Calculated properties

Mo3ReS4Te4 in Pm, external pressure of 0.5 GPa by SCAN => DOS near E_F (about ±0.4 eV) 0.307 states/eV per atom